tetragonal ScZrRuCo (P4mm, tetragonal)
functional: DFT-r2SCAN
length of lattice vector a: 3.210 angstrom
c: 6.404 angstrom

hexagonal zirconium monoxide, Cu substitutional on Zr (Cu$_{\mathrm{Zr}}$) (6-fold site), 1 in 18
functional: DFT-r2SCAN
length of lattice vector a: 5.296 angstrom
c: 3.165 angstrom
mean dopant-site bond length (CN = 6): 2.304 angstrom
per-atom volume change ΔV/V$_{0}$: -0.450 %

Na6WP4 (P63mc)
functional: DFT-r2SCAN
length of lattice vector a: 9.115 angstrom
c: 7.143 angstrom

tetragonal HfNbAu (P4/nmm, tetragonal)
functional: DFT-r2SCAN
length of lattice vector a: 3.452 angstrom
c: 9.459 angstrom
volumetric mass density: 13.80 g/cm3
avg. NN distance r$_{NN}$: 2.834 angstrom
shortest nearest-neighbor distance: 2.827 angstrom

Sr2OPo (P4/nmm)
functional: DFT-r2SCAN
length of lattice vector a: 4.839 angstrom
c: 9.657 angstrom

cubic Ta$_{2}$VFe (Fm-3m, cubic)
functional: DFT-r2SCAN
length of lattice vector a: 6.160 angstrom
volumetric mass density: 13.32 g/cm3
avg. NN distance r$_{NN}$: 2.667 angstrom
shortest nearest-neighbor distance: 2.667 angstrom

wurtzite-stannite copper zinc silicon selenide, In substitutional on Cu (In$_{\mathrm{Cu}}$), 1 in 8
functional: DFT-r2SCAN
length of lattice vector a: 7.732 angstrom
lattice constant b: 6.927 angstrom
c: 6.516 angstrom
per-atom volume change ΔV/V$_{0}$: 3.197 %

triclinic MgNiZn$_{11}$ (P-1, triclinic)
functional: DFT-r2SCAN
length of lattice vector a: 4.989 angstrom
lattice constant b: 6.552 angstrom
c: 6.690 angstrom

tetragonal InAl$_{6}$P$_{7}$ (I-4m2, tetragonal)
functional: DFT-r2SCAN
length of lattice vector a: 3.914 angstrom
c: 38.80 angstrom

chalcopyrite MgSiAs2 (I-42d), Fe substituting for Si, 1 in 8
functional: DFT-r2SCAN
length of lattice vector a: 5.888 angstrom
c: 10.85 angstrom
mean dopant-site bond length (CN = 4): 2.386 angstrom
per-atom volume change ΔV/V$_{0}$: 0.460 %

SiSe2 (Ibam), Sn substituting for Si, 10% Sn
functional: HSE06+D3
length of lattice vector a: 5.898 angstrom
lattice constant b: 10.50 angstrom
c: 5.945 angstrom
mean dopant-site bond length (CN = 4): 2.526 angstrom
per-atom volume change ΔV/V$_{0}$: 2.425 %

MgLaSi2 (I41/amd), Hf substituting for La, 1 in 8
functional: DFT-PBEsol
length of lattice vector a: 4.237 angstrom
c: 36.62 angstrom
mean dopant-site bond length (CN = 14): 3.279 angstrom
per-atom volume change ΔV/V$_{0}$: -2.164 %

tetragonal CoNiP (P4/nmm, tetragonal)
functional: DFT-r2SCAN
length of lattice vector a: 3.359 angstrom
c: 5.671 angstrom
volumetric mass density: 7.715 g/cm3
avg. NN distance r$_{NN}$: 2.144 angstrom
average distance from Ni to its 8 nearest neighbors: 2.309 angstrom

trigonal Yb$_{3}$Si$_{5}$ (P31m, trigonal)
functional: DFT-r2SCAN
remark: doubtful
length of lattice vector a: 6.651 angstrom
c: 4.121 angstrom

trigonal Zn$_{4}$S$_{2}$SeTe (P3m1, trigonal)
functional: DFT-PBEsol
length of lattice vector a: 3.963 angstrom
c: 13.00 angstrom

thortveitite-type scandium pyrogermanate (C2/m, monoclinic), Pb substitutional on Sc (Pb$_{\mathrm{Sc}}$), 1 in 6
functional: DFT-HSE06
length of lattice vector a: 6.659 angstrom
lattice constant b: 8.760 angstrom
c: 4.913 angstrom
mean dopant-site bond length (CN = 6): 2.385 angstrom
per-atom volume change ΔV/V$_{0}$: 2.099 %

monoclinic Fe$_{2}$Pt$_{2}$PdNi$_{2}$ (C2/m, monoclinic)
functional: DFT-r2SCAN
length of lattice vector a: 8.285 angstrom
lattice constant b: 3.779 angstrom
c: 5.949 angstrom
volumetric mass density: 13.08 g/cm3
avg. NN distance r$_{NN}$: 2.576 angstrom
conventional unit-cell parameter β: 98.52 deg

hexagonal ZrPdAs (P6$_{3}$/mmc, hexagonal)
functional: DFT-r2SCAN
length of lattice vector a: 4.174 angstrom
c: 14.27 angstrom

Yb16AlPt15Bi16 (I-43m)
functional: DFT-r2SCAN
length of lattice vector a: 13.45 angstrom

rhombohedral PtCu$_{3}$Al$_{3}$ (R3m, rhombohedral), Zn substitutional on Al (Zn$_{\mathrm{Al}}$) (next to 9 Al and 3 Pt), 1 in 12
functional: DFT-r2SCAN
length of lattice vector a: 2.774 angstrom
c: 43.23 angstrom
mean dopant-site bond length (CN = 12): 2.727 angstrom
per-atom volume change ΔV/V$_{0}$: -0.521 %

rhombohedral Y$_{2}$CS (R-3m, rhombohedral)
functional: DFT-r2SCAN
length of lattice vector a: 3.720 angstrom
c: 19.07 angstrom

rhombohedral InAl$_{3}$P$_{2}$As$_{2}$ (R3m, rhombohedral), Si substitutional on P (Si$_{\mathrm{P}}$) (next to 1 Al and 3 In), 1 in 8
functional: DFT-r2SCAN
length of lattice vector a: 4.012 angstrom
c: 39.72 angstrom
mean dopant-site bond length (CN = 4): 2.507 angstrom
per-atom volume change ΔV/V$_{0}$: 0.479 %

rhombohedral Sc$_{4}$Pd$_{2}$CuGa (R-3m, rhombohedral), Ge substitutional on Ga (Ge$_{\mathrm{Ga}}$), 1 in 4
functional: DFT-r2SCAN
length of lattice vector a: 4.658 angstrom
c: 22.89 angstrom
mean dopant-site bond length (CN = 14): 3.064 angstrom
per-atom volume change ΔV/V$_{0}$: -0.006 %

ZnWO4 (P2/c), Ga substituting for W, 1 in 4
functional: DFT-r2SCAN
length of lattice vector a: 4.604 angstrom
lattice constant b: 5.721 angstrom
c: 4.976 angstrom
mean dopant-site bond length (CN = 6): 1.978 angstrom
per-atom volume change ΔV/V$_{0}$: -0.328 %

G-phase Ti$_{6}$Co$_{7}$Al$_{16}$, Mn substitutional on Co (Mn$_{\mathrm{Co}}$) (site 1 of 2), 1 in 7
functional: DFT-PBEsol
length of lattice vector a: 11.69 angstrom
mean dopant-site bond length (CN = 8): 2.419 angstrom
per-atom volume change ΔV/V$_{0}$: 0.779 %

tetragonal MgLa$_{2}$N$_{2}$ (I4/mmm, tetragonal)
functional: DFT-r2SCAN
length of lattice vector a: 3.765 angstrom
c: 13.77 angstrom
volumetric mass density: 5.621 g/cm3
avg. NN distance r$_{NN}$: 2.320 angstrom
shortest nearest-neighbor distance: 2.223 angstrom

triclinic WMoS$_{3}$Se (P-1, triclinic)
functional: r²SCAN+D3(BJ)
length of lattice vector a: 3.200 angstrom
lattice constant b: 5.541 angstrom
c: 12.98 angstrom

orthorhombic W$_{2}$MoVTe$_{8}$ (Pmm2, orthorhombic)
functional: r²SCAN+rVV10
length of lattice vector a: 3.549 angstrom
lattice constant b: 14.09 angstrom
c: 6.181 angstrom

triclinic Y$_{2}$ZnSn (P-1, triclinic)
functional: DFT-r2SCAN
length of lattice vector a: 4.223 angstrom
lattice constant b: 6.000 angstrom
c: 8.604 angstrom

orthorhombic Mg$_{2}$Cd$_{3}$S$_{5}$ (Imm2, orthorhombic)
functional: DFT-r2SCAN
length of lattice vector a: 4.095 angstrom
lattice constant b: 20.48 angstrom
c: 5.785 angstrom

cubic LiScAuAl (F-43m, cubic), Lu substitutional on Sc (Lu$_{\mathrm{Sc}}$), 1 in 8
functional: DFT-r2SCAN
length of lattice vector a: 6.421 angstrom
mean dopant-site bond length (CN = 8): 2.824 angstrom
per-atom volume change ΔV/V$_{0}$: 0.954 %

Ag3NO3Se (R3c), Sn substituting for Se, 1 in 4
functional: DFT-r2SCAN
length of lattice vector a: 8.472 angstrom
c: 11.46 angstrom
mean dopant-site bond length (CN = 4): 1.987 angstrom
per-atom volume change ΔV/V$_{0}$: -0.609 %